Computed values

Task: estimate the HSE06 result for BaNiZnH6 (P-6m2).
Answer: formation energy per atom -0.22 eV per atom

Q: What does r²SCAN give for HfZrPtSe6 (P3m1) (remark: doubtful: it includes the strain energy of another functional's geometry)?
A: The formation energy per atom is -1.19 eV per atom.

Task: estimate the PBEsol result for ZnHgTe2 (P3m1).
Answer: V/N 31.1 Å³/atom

Q: What does r²SCAN give for Gd$_3$CoSn (Pm-3m, No. 221)?
A: The formation energy per atom is -0.30 eV per atom.

Q: What does r²SCAN give for Li$_3$NbS$_3$Te (R3m, No. 160) (+1% equibiaxial strain in (0001))?
A: The calculated minimum direct band gap is 2.770 eV.

Task: estimate the PBEsol result for CoIrGe$_2$ (Pmc2$_1$, No. 26) (remark: doubtful: the average over energy may be far from the value at the Fermi level itself, and can even change the other way).
Answer: mean density of states in a window of roughly ±0.2 eV centred on E$_F$ 0.477 states/eV per atom

Q: What does MACE-MPA-0+D3(BJ) (machine-learned potential) give for ordered Cd$_{0.25}$Zn$_{0.75}$O (P-4m2, No. 115)?
A: The VRH shear modulus G is 30.19 GPa, the Hill Young's modulus E$_H$ is 83.64 GPa, the C$_{11}$ is 181.6 GPa, the C$_{12}$ is 71.73 GPa, the C$_{13}$ is 111.0 GPa and the C$_{33}$ is 142.3 GPa.

Task: estimate the MACE-MPA-0 (machine-learned potential) result for Sc$_4$SnC$_2$Se (P-6m2, No. 187).
Answer: VRH shear modulus G 66.65 GPa, Hill Young's modulus E$_H$ 161.3 GPa, C$_{11}$ 193.0 GPa, C$_{12}$ 55.81 GPa, C$_{13}$ 38.85 GPa and C$_{33}$ 181.8 GPa

Task: estimate the PBEsol+SOC result for perovskite gadolinium scandate.
Answer: max. atomic spin moment m$_s$ 6.740 Bohr magnetons and maximum absolute site-resolved orbital moment m$_{orb}$ 0.017 Bohr magnetons

Task: estimate the LDA result for TiTaAgC (R3m) (remark: doubtful: it includes the strain energy of another functional's geometry).
Answer: formation energy per atom -0.42 eV per atom

Task: estimate the HSE06+BSE result for Zn$_2$Ga$_3$ScO$_8$ (R-3m, No. 166).
Answer: n$_{BSE}$(589 nm) 2.010

Task: estimate the rSCAN result for TaNbCuNi (P4mm, No. 99).
Answer: mean density of states in a window of roughly ±0.2 eV centred on E$_F$ 0.574 states/eV per atom and average band velocity magnitude at E$_F$ 3.272 10⁵ m/s